Calculated properties

formula & symmetry & system & method & remark & defect formation energy [eV] \\
\hline
CsMnCl$_{3}$ & Pm$\bar{3}$m & V$_\text{Mn}^{×}$, vs. pure elements, 40 atoms/cell & DFT (r2SCAN) & doubtful: it includes the strain energy of another functional's geometry & 3.88 \\
Ti$_{5}$Ta$_{5}$Si$_{6}$ & Amm2 & V$_\text{Ta}^{×}$ (next to 5 Si, 4 Ta and 6 Ti), vs. pure elements, 32 atoms/cell & SCAN+rVV10 & doubtful: it includes the strain energy of another functional's geometry & 3.10 \\
ordered SnS$_{1.75}$Te$_{0.25}$ & Pm & V$_\text{Sn}^{×}$ (site 4 of 4), vs. pure elements, 24 atoms/cell & r²SCAN+SOC & doubtful: it includes the strain energy of another functional's geometry & 3.43 \\
W3MoRu12 & Pmm2 & neutral Ru vacancy (site 5 of 8), 32-atom cell, from the pure elements & MACE-MPA-0 (machine-learned potential) & - & 2.81 \\
Mg$_{2}$InN & R$\bar{3}$m & V$_\text{In}^{×}$, vs. pure elements, 28 atoms/cell & SCAN & doubtful: it includes the strain energy of another functional's geometry & 0.63 \\
NbPdCu$_{4}$ & F$\bar{4}$3m & B$_\text{i}^{×}$, vs. pure elements, 24 atoms/cell & DFT (r2SCAN) & - & 1.48 \\
W$_{3}$B & Cmcm & V$_\text{B}^{×}$, 24-atom supercell, B-rich conditions & DFT-PBEsol & - & 2.64 \\
BaCaIrGa & R3m & Ca$_\text{Ba}^{×}$, vs. pure elements, 28 atoms/cell & r²SCAN+SOC & doubtful: it includes the strain energy of another functional's geometry & -0.13 \\
Zn$_{2}$Ga & I4/mmm & N$_\text{i}^{×}$, 27-atom supercell, Ga-rich conditions & DFT (LDA) & doubtful: it includes the strain energy of another functional's geometry & 1.21 \\
Ba$_{2}$ZnAsSb & P2$_{1}$/m & V$_\text{Ba}^{×}$ (3-fold site), vs. pure elements, 30 atoms/cell & TM & doubtful: it includes the strain energy of another functional's geometry & 4.76 \\
TaW$_{7}$ & P$\bar{4}$m2 & V$_\text{W}^{×}$ (site 1 of 3), 32-atom supercell, W-rich conditions & SOGGA11 & doubtful: it includes the strain energy of another functional's geometry & 3.33 \\
MgCdSSe & Pm & neutral Se vacancy (next to 3 Cd and 1 Mg), 32-atom cell, from the pure elements & DFT (LDA) & doubtful: it includes the strain energy of another functional's geometry & 3.17 \\
ordered Ta$_{0.5}$Nb$_{0.5}$W & Fm$\bar{3}$m & V$_\text{Ta}^{×}$, vs. pure elements, 32 atoms/cell & r²SCAN+SOC & - & 5.11 \\
Y$_{6}$CoSn$_{2}$ & P31m & V$_\text{Sn}^{×}$, vs. pure elements, 27 atoms/cell & DFT (LDA) & doubtful: it includes the strain energy of another functional's geometry & 3.38 \\
CuAuSn & F$\bar{4}$3m & V$_\text{Sn}^{×}$, vs. pure elements, 24 atoms/cell & mBEEF & doubtful: it includes the strain energy of another functional's geometry & 1.70 \\
CsGaP & Immm & neutral Cs vacancy, 30-atom cell, from the pure elements & DFT (r2SCAN) & - & 1.91 \\
ScPt2Ga7 & I4/mmm & neutral Sc-on-Ga antisite (10-fold site), 30-atom cell, from the pure elements & optPBE-vdW & doubtful: it includes the strain energy of another functional's geometry & -1.10 \\
GaBAs$_{2}$ & P3m1 & V$_\text{Ga}^{×}$ (site 1 of 3), vs. pure elements, 48 atoms/cell & DFT-PBEsol & doubtful & 1.11 \\
ordered SrZn$_{2}$In$_{0.5}$Al$_{1.5}$ & P$\bar{4}$m2 & Al$_\text{Zn}^{×}$ (site 1 of 3), vs. pure elements, 30 atoms/cell & DFT (r2SCAN) & - & -0.12 \\
BaCa$_{2}$LaAg$_{4}$ & R$\bar{3}$m & La$_\text{Ag}^{×}$ (next to 6 Ag, 3 Ba, 4 Ca and 1 La), vs. pure elements, 32 atoms/cell & hybrid DFT (HSE06) & doubtful: it includes the strain energy of another functional's geometry & 1.83 \\
PdAg$_{15}$ & P$\bar{6}$m2 & Ag$_\text{i}^{×}$, 32-atom supercell, Ag-rich conditions & DFT-PBEsol & doubtful & 3.93 \\
Rb$_{2}$CaCdF$_{6}$ & Fm$\bar{3}$m & V$_\text{Cd}^{×}$, vs. pure elements, 40 atoms/cell & SevenNet-0+D3(BJ) (machine-learned potential) & - & 7.28 \\
Ta2Nb3C2N3 & P3m1 & neutral N vacancy (site 2 of 3), 40-atom cell, from the pure elements & r²SCAN+SOC & - & 3.99 \\
Sr$_{3}$Pd$_{3}$Si & P$\bar{1}$ & V$_\text{Pd}^{×}$ (next to 3 Si), vs. pure elements, 28 atoms/cell & hybrid DFT (HSE06) & doubtful: it includes the strain energy of another functional's geometry & 2.35 \\